V_O + 2 H near the a-HfO2/a-InGa3Zn2O8 interface, distance from interface 1 into the amorphous HfO2: 1.0 Å
functional: HISS
remark: one site in one model; includes a wider rearrangement of the stack; a lower structure may be missing; the passivant doesn't stay bonded at the defect; not checked against measurements
passivation reaction energy referenced to H2 molecules, with the Fermi level at mid-gap of amorphous InGa3Zn2O8 (negative = exothermic): -3.35 eV

monolayer WS2 sandwiched between two MoS2 monolayers in the AbA CaC AbA configuration, anion positions in capital letters, lowest plane first, strained to remove the lattice mismatch
functional: rev-vdW-DF2 with spin-orbit coupling
remark: not checked against measurements
fraction of the CBM probability density in layer 2 from the bottom: 43 %
fraction of the CBM probability density in layer 3 from the bottom: 29 %

OH/H-terminated Si(100)-(2×1) (one of each per dimer, all OH on the same side of the row) after replacement of 3.4 OH per nm² by Cl, recoil ejection of SiCl from the surface, T = 0 K, supercell area 1.18 nm², one trajectory following a 10.19 eV outward normal recoil of the whole SiCl species, with its Si atom 1.95 Å deeper than the topmost atom and 3 Si–Si bonds to the surface
functional: r2SCAN molecular dynamics
ΔE_pot at 9.44 fs: 0.97 eV
ΔE_pot at 19.54 fs: 2.86 eV
ΔE_pot at 32.53 fs: 4.93 eV
ΔE_pot at 47.57 fs: 6.16 eV
ΔE_pot at 65.17 fs: 6.93 eV
ΔE_pot at 84.97 fs: 7.21 eV

SiO2(101) (α-cristobalite, 4.9 single SiOH/nm²), reaction OH* + aniline → NHPh* + H2O, lateral cell area 1.63 nm², under 10 Pa of gas
functional: transition-state theory on optB88-vdW//r2SCAN+rVV10
remark: r2SCAN+rVV10 missed its lab check on sticking probabilities
log10 of the net rate per site in s⁻¹ at 150 °C, for this reaction in the absence of competing ones: -10.6
log10 of the net rate per site in s⁻¹ at 250 °C, for this reaction in the absence of competing ones: -8.9
log10 of the net rate per site in s⁻¹ at 350 °C, for this reaction in the absence of competing ones: -7.7
log10 of the net rate per site in s⁻¹ at 450 °C, for this reaction in the absence of competing ones: -6.8

gaseous GeMe3(OPh), name: trimethyl(phenoxy)germane
functional: ωB97M-V//ωB97X-D3(BJ)
remark: not checked against measurements
vertical ionisation energy (VIE): 8.23 eV
adiabatic IP: 7.50 eV

CuAu-ordered Ga0.5Al0.5As (space group No. 115), Au_Al, ordered phase of the alloy, optimal growth conditions for incorporation, chemical potentials of 0 eV (Au) and -1.17 eV (Al) relative to their elemental references
functional: r2SCAN with HSE06 band edges
remark: not checked against measurements
E_f(q = 0, EF = E_VBM): 1.74 eV
E_f(q = -1, EF = E_VBM): 2.37 eV
E_f(q = -2, EF = E_VBM): 3.43 eV
defect formation energy at mid-gap: 1.45 eV

an intermediate of the gas-phase oxidative addition Ir(EtCp) + CH4 → IrH(EtCp)(CH3), triplet, with both the old and the new bonds
functional: ωB97X-D3(BJ)
scissile C–H bond distance: 1.14 Å
bond order (Mayer) of the C–H bond broken on going from reactants to products: 0.84
Ir–C separation for the bond created by the reaction: 2.34 Å
Ir–C Mayer BO (bond made in the reaction): 0.29
Ir–H separation for the bond created by the reaction: 1.99 Å
Ir–H Mayer BO (bond made in the reaction): 0.18

gas-phase ion-pair formation e⁻ + Mo(NtBu)Me2 → MoMe2⁻ + NtBu⁺ (rearranged) + e⁻
functional: PBE0-D3(BJ)//ωB97X-D3(BJ)
remark: not checked against measurements; a ground state's spin is unsure
Eth (thermochemical, 0 K): 9.77 eV

gas-phase electron-impact dissociative ionization e + TiF4(NH3) → TiF3(NH3)⁺ + F + 2e
functional: ωB97M-V//ωB97X-D3(BJ)
remark: not checked against measurements
Eth (thermochemical, 0 K): 12.61 eV

indium and tantalum co-doped o-ZrO2 (Pbcn), dopant contents 6.25% In and 6.25% Ta of cation sites, relaxed lattice parameters and positions (zero stress), one Zr28In2Ta2O64 SQS, no configurational averaging
functional: r2SCAN+rVV10
Q_Bader(In), mean: 2.03 e
Q_Bader(Zr), mean: 2.70 e
Q_Bader(Ta), mean: 3.05 e
Q_Bader(O), mean: -1.34 e

(2×2)-O_hcp/Ru(0001) at θ_O = 0.25, C atom (in C6H18N3Si; bonded to 3 H and N; one of 6 alike) of reacted SiH(NMe2)3 (split into C6H18N3Si (on O) and H (on Ru)), adsorbed at an areal density of 0.99/nm²
functional: r2SCAN ΔSCF on r2SCAN+rVV10 geometries
remark: not checked against measurements; other products may be lower; the hole is probably overscreened in this small cell
work-function-corrected C 1s BE shift (adsorbate-free surface Φ added) relative to C coordinated to 3 H and one N in tris(dimethylamino)silane (TDMAS) vapor: 0.27 eV
final-state (screening) part of the C 1s shift (relative to C bonded to 3 H and N in gaseous SiH(NMe2)3, after adding the adsorbate-free surface's work function): -1.43 eV

surface-bound Al(CH3CH(CH2)CH3)2(Me-amd) on RhAl(110) terminated by both aluminum and rhodium atoms, Me-amd: N,N'-dimethylacetamidinate
functional: optB88-vdW//rev-vdW-DF2
remark: the same calculation in rev-vdW-DF2 missed its lab check on binding energies
ΔG_ads (harmonic approximation, 200 °C, 10 Pa): -0.37 eV
ΔG_ads (harmonic approximation, 300 °C, 10 Pa): -0.01 eV
ΔG_ads (harmonic approximation, 400 °C, 10 Pa): 0.35 eV

A-type La2O3, Cu_i
functional: DD-RSH-CAM
remark: a lower state may be missing; this method missed its lab check on levels
ZPL position for electron capture by a center of charge +2: 3.71 eV
lattice relaxation energy for electron capture by the +2 charge state: 2.21 eV
average phonon energy ⟨ħω⟩ for electron trapping at a defect of charge +2: 46 meV
classical electron capture barrier for charge state +2: 0.25 eV
emission maximum assuming radiative electron capture by a center of charge +2: 1.49 eV
PL FWHM (300 K, electron capture, initial charge +2): 0.89 eV

zinc-blende Ge0.5Si0.5 (space group No. 216), B_Ge, ordered structure, -1 charge state, defect concentration 1×10²⁰ cm⁻³, electron-phonon scattering neglected
functional: HSE06 (partly with r2SCAN force constants) + T-matrix and Boltzmann transport
remark: the same calculation in r2SCAN missed its lab check on dopants that give free carriers; the real, disordered material conducts heat much less well
mode-averaged phonon-defect scattering rate at 0.5 THz with only the interatomic force constants (IFCs) perturbed: 0.0011 ns⁻¹
mode-averaged phonon-defect scattering rate at 1 THz with only the interatomic force constants (IFCs) perturbed: 0.020 ns⁻¹
mode-averaged phonon-defect scattering rate at 1.5 THz with only the interatomic force constants (IFCs) perturbed: 0.14 ns⁻¹
mode-averaged phonon-defect scattering rate at 2 THz with only the interatomic force constants (IFCs) perturbed: 0.71 ns⁻¹
mode-averaged phonon-defect scattering rate at 3 THz with only the interatomic force constants (IFCs) perturbed: 15 ns⁻¹
mode-averaged phonon-defect scattering rate at 4 THz with only the interatomic force constants (IFCs) perturbed: 42 ns⁻¹

polar orthorhombic (Pca21) Hf0.5Zr0.5O2 with Al on 6.25% of the cation sites, Ce on 3.12% of the cation sites and compensating vacancies on 1.56% of the O sites, stress-free, one quasi-random Zr15Hf14Al2CeO63 cell
functional: LDA
remark: not checked against measurements
VRH bulk modulus: 213 GPa
GH: 95 GPa

cubic C (space group No. 227), scandium on a carbon site at a coherent twin boundary (CTB) on (111), q = -1
functional: r2SCAN
scandium Bader net charge at the nearest site to the fault plane: 1.47 e
d_min(Sc–X) at the site nearest the fault plane, X = any neighboring atom: 1.876 Å
Bader charge of Sc far from the fault: 1.47 e
nearest-neighbor distance of Sc far from the fault: 1.884 Å

the reaction TiCpCl2* + AlH(CH3)2Cl* → Ti(CH3)CpCl2* + AlH(CH3)Cl* on Al-terminated Al3Ti(110)
functional: harmonic transition-state theory on optB88-vdW//rev-vdW-DF2
remark: the same calculation in rev-vdW-DF2 missed its lab check on barriers; a much lower path may exist
log10 of the forward rate constant in site⁻¹ s⁻¹ at 200 °C and unit coverages: -6.7
log10 of the forward rate constant in site⁻¹ s⁻¹ at 300 °C and unit coverages: -3.2
log10 of the forward rate constant in site⁻¹ s⁻¹ at 400 °C and unit coverages: -0.8
log10 of the reverse reaction rate per site in s⁻¹ at unit coverages and 300 °C: 1.5

the gas-phase insertion Pt(CH3)2(cod) + SiF2 → Pt(SiF2CH3)(CH3)(cod), cod: 1,5-cyclooctadiene
functional: transition-state theory with Eckart tunneling on PBE0-D3(BJ)//ωB97X-D3(BJ)
remark: the same calculation in ωB97M-V missed its lab check on rates; overstated, as the saddle lies below the reactants; may be far slower at low pressure
log10 k_HPL at 100 °C (k in cm³/molecule/s): -9.7
log10 k_HPL at 200 °C (k in cm³/molecule/s): -10.5
log10 k_HPL at 300 °C (k in cm³/molecule/s): -11.3
log10 k_HPL at 400 °C (k in cm³/molecule/s): -11.9

single Ir adatom on a free-standing pristine 1H-WS2 monolayer
functional: r2SCAN+rVV10
remark: not checked against measurements
energy barrier for passing through the monolayer from the landing site: 3.71 eV

NCO⁻ formation by electron attachment to gas-phase HNCO with loss of a neutral hydrogen atom, parent molecule: isocyanic acid
functional: ωB97M-V//ωB97X-D3(BJ)
remark: not checked against measurements
Eth (thermochemical, 0 K): 1.22 eV

HfZrO4 (space group Pc), Co on Hf's site, net spin 5 μB at charge 0 and 4 μB at charge -1
functional: HISS
remark: the same atoms are lower as another defect; the host also self-traps holes; such values missed their lab check
vertical emission energy for radiative hole capture at charge state -1: 0.21 eV
vertical absorption energy for exciting a valence band electron to the defect at charge 0: 2.93 eV

a-InGaZnO4 (low density, 5.53 g/cc), O atom (of a hydroxyl; neighbours In at 2.08 Å (which has 4 O), In at 2.15 Å (5 O); H at 0.981 Å; 0.98 Å from the defect) at an O vacancy holding two H (charge +2; as one H on metal and a hydroxyl; the missing O was bonded to 4 In; nearest metals In at 2.3 Å, In at 2.3 Å, In at 2.3 Å, In at 2.6 Å and Ga at 3.6 Å)
functional: LAK on r2SCAN geometries
remark: such values missed their lab check; a learned potential made the glass; the sign means little, as η is near 1
¹⁷O C_Q: 5.97 MHz
EFG tensor asymmetry: 0.94

Zn-Zr co-doped wurtzite Al0.75Sc0.25N with 2.08% Zn and 2.08% Zr on the cation sites, relaxed lattice parameters and positions (zero stress), one Al34Sc12ZrZnN48 SQS, no configurational averaging
functional: LDA
remark: the same calculation in r2SCAN+rVV10 missed its lab check
thickness-mode electromechanical coupling coefficient kt²: 19.1 %

excess nitrogen atom in a-W2N, in one cell, at the most stable site, with nearby atoms W 2.09, W 2.09, W 2.09, W 2.14, W 2.19 Å away
functional: r2SCAN
remark: a learned potential made the glass
vibration frequency of the softest of the three nitrogen modes in a static host: 511 cm^-1
N vibrational frequency (host atoms fixed, middle of three modes): 519 cm^-1
nitrogen vibrational wavenumber in the fixed host (highest of three modes): 662 cm^-1